| compound | case | method | remark | result |
|---|---|---|---|---|
| hydroxylated m-HfO2(-111) with 2.3 terminal and 2.3 bridging OH groups per nm² | band of the O-H stretch of OH bonded to Hf (one mode per cell) at the reacting site before the step O-H* + AlEt3 → O-AlEt2* + C2H6, in-plane cell area of 1.3 nm² | rev-vdW-DF2 | - | mean bond length ⟨r⟩ of the stretching bonds 0.972 Å |
| hydroxylated α-cristobalite SiO2(101) (single silanols, 4.9 OH/nm²) | band of the Si-O stretch of OH bonded to Si (mixed with the bend of OH bonded to Si; motion of the slab's own bonds; the higher in wavenumber of 2 such; one mode per cell) at the reacting site before the step O-MoOCl3* + H2S → O-MoOCl2(SH)* + HCl (earlier: MoOCl4 binds at O-H and loses Cl as HCl), in-plane cell area of 1.6 nm² | rev-vdW-DF2 | - | mean bond length ⟨r⟩ of the stretching bonds 1.645 Å |
| half a monolayer of O in threefold-hollow sites on Mo(110), 2×1 | band of the antisymmetric N-H stretch of weakly hydrogen-bonded NH2 bonded to two Mo (one mode per cell) at the reacting site after the step NH3 → NH2* + H* (NH3 dissociates at a bond to H), in-plane cell area of 1.1 nm² | PBEsol | the product may have lower forms | mean bond length ⟨r⟩ of the stretching bonds 1.030 Å |
| otherwise hydrogen-saturated 2×1 silicon (001) surface | band of the Ge-H stretch of GeH bonded to three Si (one mode per cell) at the reacting site before the step Br* + H* → HBr(g) (at neighbouring atoms of two dimers in one row (Ge-Br and Ge-H)), in-plane cell area of 2.4 nm² | PBEsol | - | mean bond length ⟨r⟩ of the stretching bonds 1.543 Å |
| amorphous InGaZnO4 with 6.9 OH per nm² | band of the O-H stretch of OH bonded to Ga (2 modes per cell) at the reacting site before the step O-H* + O-AlCl2* → (O)2AlCl* + HCl (earlier: AlCl3 monomer binds at O-H and loses Cl as HCl), 1.2 nm² cell | r2SCAN+rVV10 | one small patch, and a learned potential made the glass; other bonds also changed, which the equation doesn't show | mean bond length ⟨r⟩ of the stretching bonds 0.962 Å; interatomic force constant along the bond axis, from the Cartesian Hessian 49.9 eV/Å² |
| AlN(10-10) fully covered with Al–NH2 and N–H groups (one adsorbate per top-layer Al or N) | band of the antisymmetric N-H stretch of weakly hydrogen-bonded NH2 bonded to Hf (one mode per cell) at the reacting site before the step N-H* + N-Hf(NH2)3* → (N)2Hf(NH2)2* + NH3 (earlier: HfCl4 binds at N-H and loses Cl as HCl, then NH3 replaces the grafted group's Cl with NH2, releasing HCl (three times)), in-plane cell area of 0.9 nm² | PBEsol | another conformer than in r2SCAN+rVV10 | mean bond length ⟨r⟩ of the stretching bonds 1.026 Å |
| clean W(110) surface | band of the W-O stretch of O bonded to C and W (mixed with the symmetric W-C stretch of C bonded to O, Ru and two W; one mode per cell) at the reacting site after the step Ru(dmbd)(CO)3 → Ru(dmbd)(CO)2* + CO* (dmbd = 2,3-dimethylbutadiene), in-plane cell area of 1.1 nm² | r2SCAN+rVV10 | the product may have lower forms | mean bond length ⟨r⟩ of the stretching bonds 2.121 Å; interatomic force constant along the bond axis, from the Cartesian Hessian 6.3 eV/Å²; relative weight of the specified vibration in the band 52 % |
| β-Si3N4(0001) with 6.0 OH and 6.0 NH per nm² | band of the O-H stretch of hydrogen-bonded OH bonded to Si (3 modes per cell) at the reacting site before the step O-H* + HfCl4 → O-HfCl3* + HCl, 1.5 nm² cell | HSE06-D3(BJ) | - | mean bond length ⟨r⟩ of the stretching bonds 0.968 Å |
| GaN(10-10) (bare) | band of the Mo-O stretch of O bonded to Mo (one mode per cell) at the reacting site after the step MoO2Cl2 → MoO2Cl* + Cl*, in-plane cell area of 1.0 nm² | rev-vdW-DF2 | the product may have lower forms | mean bond length ⟨r⟩ of the stretching bonds 1.678 Å |
| OH-terminated α-Al2O3(0001) with 15.3 bridging OH nm⁻² | band of the Al-O stretch of OH bonded to two Al (2 modes per cell) at the reacting site after the step O-H* + Si(nPr)Cl3 → O-Si(nPr)Cl2* + HCl, in-plane cell area of 1.4 nm² | r2SCAN+rVV10 | the product may have lower forms | mean bond length ⟨r⟩ of the stretching bonds 1.803 Å; interatomic force constant along the bond axis, from the Cartesian Hessian 11.6 eV/Å² |
| bare Ru(0001) | band of the antisymmetric Ti-N stretch of N bonded to two C, Ru and Ti (mixed with the skeletal bend at N bonded to two C, Ru and Ti; one mode per cell) at the reacting site after the step Ti(NMe2)4 → Ti(NMe2)3* + NMe2*, 1.0 nm² cell | r2SCAN+rVV10 | the product may have lower forms | mean bond length ⟨r⟩ of the stretching bonds 2.036 Å; interatomic force constant along the bond axis, from the Cartesian Hessian 9.7 eV/Å²; relative weight of the specified vibration in the band 40 % |